Computed values

Calculations on hexagonal MnInO3 (space group P63cm) with r2SCAN yield a shear modulus of 70 GPa and a Young's modulus of 186 GPa.
Calculations on Sr2Zn3O5 (space group Immm) with r2SCAN yield a shear modulus of 58 GPa and a Young's modulus of 150 GPa.
Calculations on orthorhombic ZrFeAl (space group Amm2) with r2SCAN yield a shear modulus of 79 GPa and a Young's modulus of 195 GPa.
With r2SCAN+U, we obtain for tetragonal Cs2V5O13 (space group I4mm) a shear modulus of 17 GPa and a Young's modulus of 39 GPa.
With r2SCAN, we obtain for PdSi26C27 (space group F-43m) a shear modulus of 177 GPa and a Young's modulus of 420 GPa.
With r2SCAN, we obtain for monoclinic Cd2As2O7 (space group C2/c) a shear modulus of 33 GPa and a Young's modulus of 90 GPa.
Calculations on MgHg3Te4 (space group I-42m) with r2SCAN+rVV10 yield a shear modulus of 13 GPa and a Young's modulus of 36 GPa.
With r2SCAN+rVV10, we obtain for orthorhombic La3GaO6 (space group Cmc21) a shear modulus of 47 GPa and a Young's modulus of 127 GPa.
With r2SCAN, we obtain for Dy2Rh6B (space group Fm-3m) a shear modulus of 88 GPa and a Young's modulus of 228 GPa.
Calculations on YCrTeO6 (space group P-31c) with r2SCAN+U yield a shear modulus of 80 GPa and a Young's modulus of 205 GPa.
Calculations on cubic KB6 (space group Pm-3m) with r2SCAN yield a shear modulus of 113 GPa and a Young's modulus of 267 GPa.
With r2SCAN, we obtain for orthorhombic Fe2Pt3Al (space group Cmmm) a shear modulus of 92 GPa and a Young's modulus of 242 GPa.
With r2SCAN+rVV10, we obtain for Zr3Zn3O (space group Fd-3m) a shear modulus of 82 GPa and a Young's modulus of 204 GPa.
With r2SCAN, we obtain for orthorhombic CaNiGe (space group Pnma) a shear modulus of 39 GPa and a Young's modulus of 100 GPa.
With r2SCAN+U, we obtain for triclinic Ba15Cu8MnO24 (space group P1) a shear modulus of 37 GPa and a Young's modulus of 98 GPa.
Calculations on cubic Y2O3 (space group Ia-3) with r2SCAN yield a shear modulus of 66 GPa and a Young's modulus of 173 GPa. As measured, it has a shear modulus of 67 GPa and a Young's modulus of 180 GPa (ceramic, 298 K).
With r2SCAN, we obtain for Sr3LaAl3TaO12 (space group Amm2) a shear modulus of 112 GPa and a Young's modulus of 280 GPa.
Calculations on rhombohedral SnSbTe3 (space group R3m) with r2SCAN+rVV10 yield a shear modulus of 10 GPa and a Young's modulus of 26 GPa.
Calculations on cubic CeB12 (space group Fm-3m) with r2SCAN yield a shear modulus of 217 GPa and a Young's modulus of 493 GPa.
With r2SCAN+rVV10, we obtain for trigonal In2Se (space group P-3m1) a shear modulus of 18 GPa and a Young's modulus of 46 GPa.
With r2SCAN+rVV10, we obtain for K4Zr5O12 (space group P-3m1) a shear modulus of 61 GPa and a Young's modulus of 160 GPa.
Calculations on BaLaCuTe3 (space group Pnma) with r2SCAN+rVV10 yield a shear modulus of 19 GPa and a Young's modulus of 50 GPa.
Calculations on rhombohedral TlBiS2 (space group R-3m) with r2SCAN+rVV10 yield a shear modulus of 25 GPa and a Young's modulus of 64 GPa.
With r2SCAN+rVV10, we obtain for trigonal Ge3Te2S (space group P-3m1) a shear modulus of 47 GPa and a Young's modulus of 112 GPa.